At the DFT (LDA) level, La$_{2}$TiFeO$_{6}$ [P4/mmm, #123] shows a density of states within about 0.2 eV of the Fermi level of 0.392 states/eV per atom, a spin polarisation near the Fermi level of -55.72 % and a largest spin moment on one atom of 0.854 μB. At the DFT (PBEsol) level, rock salt cerium antimonide (+2% biaxial strain parallel to (001)) (remark: doubtful) shows a density of states within about 0.2 eV of the Fermi level of 3.418 states/eV per atom and a spin polarisation near the Fermi level of 89.04 %.